PbAt$_{2}$, two-dimensional (2D) nanosheet, 180°-twisted bilayer, At-on-Pb stacking
functional: rVV10
calculated band-gap energy: 1.69 eV

HfTi$_{6}$In [P$\bar{6}$m2]
functional: DFT (r2SCAN)
calculated band-gap energy: 0.00 eV

TiRu3Al2 [Cmmm]
functional: optB88-vdW
calculated band-gap energy: 0.00 eV

SrCaAg [Cmcm]
functional: DFT (PBEsol)
calculated band-gap energy: 0.00 eV

Ba$_{2}$Ag$_{4}$Zn$_{2}$SiGe [Pmm2], 1/1 superlattice
functional: hybrid DFT (HSE06)
calculated band-gap energy: 0.00 eV

rock-salt CaO [Fm-3m]
functional: hybrid DFT (HSE06)
calculated band-gap energy: 5.32 eV
expt.: band gap = 6.9 eV (rocksalt)

Fe$_{4}$InGa [P$\bar{3}$m1], 2/2 superlattice
functional: PBEsol+DMFT
calculated band-gap energy: 0.00 eV

PdZnO$_{2}$ [R$\bar{3}$m]
functional: DFT-LDA
calculated band-gap energy: 0.00 eV